| crystal | space group | method | remark | result |
|---|---|---|---|---|
| IrInO4 | P21/c, No. 14 | r2SCAN | - | root-mean-square displacement of In along one axis at 298 K 0.068 angstrom; root-mean-square displacement of Ir along one axis at 298 K 0.049 angstrom; root-mean-square displacement of O along one axis at 298 K 0.074 angstrom |
| AlNb4C3 MAX phase | - | r2SCAN + spin-orbit coupling | The undoped crystal's own electrons and holes change the coefficient by 10 μV/K or more up to 10²¹ per cm³ at 300 K, up to 10²¹ at 600 K and up to 10²¹ at 900 K, and the second set's often at heavier doping and lower temperature too. Those values, of which some even have their sign reversed, hang on the overlap, and on giving electrons and holes the same relaxation time. r2SCAN can close a real gap. HSE06 gives these bands no gap | ni at 300 K 6e+21 per cm³; ni at 600 K 6e+21 per cm³; ni at 900 K 6e+21 per cm³ |